Computed values

Crystal  Symmetry  Case  Functional  Result
Zr3AgZn2  P4/mmm  +0.8% biaxial strain in the (001) plane  rev-vdW-DF2  mean density of states in a window of roughly ±0.2 eV centred on E_F 0.691 states/eV per atom
C15 Ni₂Hf  Fd3̄m  -  mBEEF  mean density of states in a window of roughly ±0.2 eV centred on E_F 0.561 states/eV per atom
AgPt₂Mo  P4/mmm  -  r2SCAN  mean density of states in a window of roughly ±0.2 eV centred on E_F 0.530 states/eV per atom; average Fermi velocity 5.445 10⁵ m/s
YAl₂  I4/mmm  -  r2SCAN  mean density of states in a window of roughly ±0.2 eV centred on E_F 0.659 states/eV per atom; average Fermi velocity 5.575 10⁵ m/s; unscreened plasma energy averaged over polarisation directions 6.275 eV; unscreened plasma energy in the basal plane 7.171 eV; orientationally averaged ρλ figure of merit 10.54 10⁻¹⁶ Ω m²; in-plane ρλ product 8.586 10⁻¹⁶ Ω m²
PtWHf₂  Fm3̄m  -  HSEsol  mean density of states in a window of roughly ±0.2 eV centred on E_F 0.216 states/eV per atom; average Fermi velocity 4.394 10⁵ m/s
PtCo₅  Cmmm  -  HSE06  mean density of states in a window of roughly ±0.2 eV centred on E_F 0.279 states/eV per atom; spin polarization around the Fermi energy -34.88 %; maximum site-projected spin moment 2.200 Bohr magnetons
Sc₆SiGeC₂  Fm3̄m  -1.6% biaxial strain in the (001) plane  v2-sregTM  mean density of states in a window of roughly ±0.2 eV centred on E_F 0.454 states/eV per atom
Ti₂NbTaC₃  R3m  -  WC  mean density of states in a window of roughly ±0.2 eV centred on E_F 0.487 states/eV per atom